First-principles data

Calculations on Mg diffusion along the Σ5 (210)[001] symmetric tilt grain boundary in bcc Mo with r2SCAN meta-GGA (remark: this method missed its lab check) yield a diffusion barrier of the Mg interstitial or interstitialcy along [001] of 0.78 eV.